We ran r²SCAN+rVV10 on TlBiOSe (space group P4/nmm) and found that its mean electron mass is 0.21 m_e.
When CoNb3Se8 (space group Pmm2) is calculated with r²SCAN+rVV10, the electrons per atom (filled shells, Co 3d) is 7.7, the band centre from the Fermi level (filled shells, Co 3d) is -2.16 eV, the electrons per atom (filled shells, Nb 4d) is 4.1, the band centre from the Fermi level (filled shells, Nb 4d) is -2.91 eV, the electrons per atom (filled shells, Se 4p) is 4.3 and the band centre from the Fermi level (filled shells, Se 4p) is -3.29 eV.
We ran r2SCAN on Rb3Ge2TaO8 (space group P-3m1) and found that its r2SCAN gap without the coupling is 3.81 eV.
We ran r2SCAN on intermetallic NiIr2 (space group Pnma) and found that its net moment is 0.38 μB/atom.
When SrCa2SnO (strontium calcium tin oxide) (space group P4/mmm) is calculated with r2SCAN, the states at the Fermi level per eV per atom of its element (Sr 4d) is 0.004, the states at the Fermi level per eV per atom of its element (Ca 3d) is 0.004, the states at the Fermi level per eV per atom of its element (Sn 5s) is 0.00, the states at the Fermi level per eV per atom of its element (Sn 5p) is 0.011 and the states at the Fermi level per eV per atom of its element (O 2p) is 0.00.
We ran r2SCAN on Ag3Cl2F (space group I4/mmm) and found that its field gradient Vzz (Cl) is 1.75 ×10²¹ V/m², its field gradient's asymmetry (Cl) is 0.00, its quadrupole coupling size (Cl) is 3.46 MHz, its highest NQR line (Cl) is 1.73 MHz, its field gradient Vzz (F) is 3.61 ×10²¹ V/m² and its field gradient's asymmetry (F) is 0.00.
When intermetallic Nb5Mo4Au (space group P4/mmm) is calculated with r2SCAN, the electrons per atom (filled shells, Nb 4d) is 4.2, the band centre from the Fermi level (filled shells, Nb 4d) is -2.22 eV, the electrons per atom (filled shells, Mo 4d) is 5.3, the band centre from the Fermi level (filled shells, Mo 4d) is -2.11 eV, the electrons per atom (filled shells, Au 5d) is 9.5 and the band centre from the Fermi level (filled shells, Au 5d) is -5.42 eV.
We ran r2SCAN on HfZr2NiCu2Al3 (space group Amm2) and found that its field gradient Vzz (Cu) is -3.81 ×10²¹ V/m², its field gradient's asymmetry (Cu) is 0.19, its quadrupole coupling size (Cu) is 20.3 MHz and its highest NQR line (Cu) is 10.2 MHz.
We ran r2SCAN on intermetallic CoZnSn (space group Pnma) and found that its electrons per atom (filled shells, Co 3d) is 8.1, its band centre from the Fermi level (filled shells, Co 3d) is -1.66 eV, its electrons per atom (filled shells, Zn 3d) is 10, its band centre from the Fermi level (filled shells, Zn 3d) is -7.47 eV, its electrons per atom (filled shells, Sn 5s) is 1.6 and its band centre from the Fermi level (filled shells, Sn 5s) is -7.89 eV.
When NaC2O3N2H3 (space group P21/m) is calculated with r2SCAN, the nearest neighbours (O–H) is 0.99 Å, the nearest neighbours (C–H) is 1.08 Å, the nearest neighbours (O–N) is 1.28 Å, the nearest neighbours (C–N) is 1.30 Å and the nearest neighbours (Na–O) is 2.38 Å.
When gold-197 Mössbauer spectra of intermetallic BaSrPdAu (space group F-43m) is calculated with r2SCAN, the quadrupole splitting (Au) is 0.00 mm/s.
When Ti3CBi (space group Cmcm) is calculated with r2SCAN, the interband ε2 (3 eV) is 15 and the interband ε2 (5 eV) is 12.
We ran r²SCAN+rVV10 on Sr3SbAs (space group P21/c) and found that its nearest neighbours (Sr–As) is 3.04 Å and its nearest neighbours (Sr–Sb) is 3.33 Å.
We ran r²SCAN+rVV10 on CrKAs2OSe6 (space group C2) and found that its hole mass (at 24° from the normal to the ab plane) is 1.9 m_e, its hole mass (at 9° from [10−1]) is 4.4 m_e and its hole mass (along b) is 6.6 m_e.
We ran r2SCAN on YCuSe2 (yttrium copper selenide) (space group P2/m) and found that its distance to the next valence band is 0.02 eV.
When monoclinic lithium hexafluorozirconate (space group P21/c) is calculated with HSE06, the calculated band gap is 8.61 eV.
We ran r²SCAN+U+rVV10 on Rb3MnBr5 (space group I4/mcm) and found that its net moment is 0.00 μB/atom.
We ran r²SCAN+rVV10 shifted to the HSE06 gap on C14H10Cl2O2 (space group P-1) and found that its refractive index at long wavelengths is 1.82, its electronic permittivity is 3.31, its refractive index at 589 nm is 1.87, its birefringence at long wavelengths is 0.354, its birefringence at 589 nm is 0.393 and its Abbe number is 23.
When NiSe2O5 (space group C2/c) is calculated with r²SCAN+U+rVV10, the nearest neighbours (Se–O) is 1.66 Å and the nearest neighbours (Ni–O) is 1.97 Å.
When ScTiC2 (scandium titanium carbide) (space group P63/mmc) is calculated with r2SCAN, the resistivity times mean free path along worst axis is 18.1 ×10⁻¹⁶ Ω m².
When HgSr2SbAs (space group Cmc21) is calculated with r²SCAN+rVV10, the nearest neighbours (Hg–As) is 2.75 Å, the nearest neighbours (Hg–Sb) is 2.99 Å and the nearest neighbours (Sr–As) is 3.05 Å.
When intermetallic La3IrPt2Ga3 (space group P-62m) is calculated with r2SCAN, the quadrupole coupling size (Ga) is 32.2 MHz and the highest NQR line (Ga) is 17.0 MHz.
When Zr2Ni2As3 (zirconium nickel arsenide) (space group C2/m) is calculated with r2SCAN, the nearest neighbours (Ni–As) is 2.31 Å and the nearest neighbours (Zr–As) is 2.73 Å.
When BC9N2Br2Cl5F2 (space group P-1) is calculated with r²SCAN+rVV10, the energy above hull is 133 meV/atom, the cohesive energy is 5.00 eV/atom and the density is 2.55 g/cm³.